Simulation summary

Compound, Space group, System, Functional, Remark, Result
Sr2CaPd4In3, P-4m2, -, PBEsol, doubtful: it relaxed to a cell whose proportions differ from the given one's by over 8%, density of states within about 0.4 eV of the Fermi energy 0.555 states/eV per atom
MgIn3Sn2, -, "(010)-oriented slab, about 14 Å thick, orientation given in the ordered crystal's axes, with gallium in place of the outermost tin", r²SCAN, doubtful, electron work function 4.18 eV
FePd3, P63/mmc, "Mo substituting for Fe, 1 in 6", HSE06, -, density of states within about 0.4 eV of the Fermi energy 0.305 states/eV per atom; DOS spin polarization near EF -3.32 %; total spin magnetic moment of the cell 22.53 Bohr magnetons; maximum site-projected spin moment 3.893 Bohr magnetons
Cs2In2As2S, -, "(110)-oriented slab, thickness: approx. 12 Å, indexing: ordered cell", HSE12, -, VBM depth below vacuum 3.91 eV
Sc3NbO, R-3m, "substitutional Sn impurity at the Nb site (Sn_Nb), 1 in every 7 substituted", HSE06, -, density of states within about 0.4 eV of the Fermi energy 0.630 states/eV per atom
VWIrRh5, Amm2, -, rVV10, doubtful: it includes the strain energy of another functional's geometry, energy relative to the composition-weighted average of W2IrRh5 and V2IrRh5 in their Amm2 forms -2.804 meV atom⁻¹
Mg3Au2Ag2, R-3m, -, MACE-MPA-0 (machine-learned potential), -, E_form -0.40 eV per atom
scheelite-type BaWO4, I41/a, "In substituting for W, 1 in 8", optB86b-vdW, -, computed widest gap in the density of states around EF 4.029 eV; computed highest occupied to lowest unoccupied eigenvalue gap 0.000 eV